compound, symmetry, system, method, remark, result, experimental value
monoclinic Al10PdBa3O20, "C2/m, monoclinic", -, DFT-r2SCAN, -, cell volume per atom 12.4 Å³/atom, -
monoclinic CdAg2SiTe2Se2, "C2, monoclinic", hole carriers, r2SCAN+SOC, "The undoped crystal's own electrons and holes change the coefficient by 10 μV/K or more up to 10¹⁹ per cm³ at 900 K, and the second set's often at heavier doping and lower temperature too. Those values hang on the gap, and on giving electrons and holes the same relaxation time. r2SCAN usually makes a gap too narrow. HSE06 gives these bands a gap of 1.18 eV", Seebeck coefficient at 600 K and a carrier concentration of 1e+18 cm⁻³ 660 uV/K; Seebeck coefficient at 600 K and a carrier concentration of 1e+19 cm⁻³ 465 uV/K; Seebeck coefficient at 600 K and a carrier concentration of 1e+20 cm⁻³ 279 uV/K; Seebeck coefficient at 600 K and a carrier concentration of 1e+21 cm⁻³ 116 uV/K, -
orthorhombic vanadium pentoxide, "Cmcm, orthorhombic", -, r2SCAN+rVV10 and r2SCAN, -, frequency of the most intense Raman mode 138 cm⁻¹; area fraction of the most intense Raman line in per cent 30; Raman efficiency of the strongest peak 1400 ×10⁻⁹ per cm per sr; summed Raman efficiency ΣS_i (all peaks) 4500 ×10⁻⁹ per cm per sr; average ion-clamped dielectric constant 4.33, V2O5 (Pmmn): electronic permittivity 4
tetragonal Sn2CuZr, "P4/nmm, tetragonal", -, DFT-r2SCAN, -, dimensionless electron–phonon coupling (EPC) strength λ 0.51; partial λ of the lowest three phonon branches relative to λ_tot 33 %; superconducting transition temperature 0.88 K; T_c (anisotropic) 1.0 K; Tc (McMillan) 1.1 K; critical temperature T_c estimated with the Allen–Dynes equation 1.1 K, -